Calculated properties

Formula & Symmetry & Method & Remark & Result \\
\hline
hexagonal Al3CuRh2Hf3 & P-62m & r2SCAN meta-GGA & metallic, and in good metals electrons carry most of the heat & B/G 2.08; longitudinal sound velocity 5.15 km/s; shear-wave speed c_s 2.79 km/s; average elastic wave velocity v_m 3.11 km/s; T_Debye 363 K; minimal lattice thermal conductivity (k_min) 0.92 W m⁻¹ K⁻¹ \\
trigonal Pb2Tl2Ge2O7 & P-3m1 & r2SCAN shifted to the HSE06 gap & - & photon energy at which the direct absorption coefficient reaches 1 μm⁻¹ 4.00 eV; calculated absorption onset relative to the band gap 0.48 eV; photon energy at which the direct absorption coefficient reaches 10 μm⁻¹ 4.44 eV; direct-transition absorption coefficient α(589 nm) 0.00 per μm; maximum theoretical PV efficiency for a 0.5-micrometer-thick absorber (direct absorption only) 0.2 % \\
monoclinic PtRuLa3 & P21/c & r2SCAN meta-GGA & - & average Bader charge of La 1.14 e; average Bader charge of Ru -1.60 e; average Bader charge of Pt -1.83 e \\
monoclinic SnAgAsTe3 & P21/m & r2SCAN+rVV10 shifted to the HSE06 gap & - & refractive index at 589 nm for light polarized along b 4.49; refractive index at 589 nm for light polarized along a 3.91; refractive index at 589 nm normal to the ab plane 4.76 \\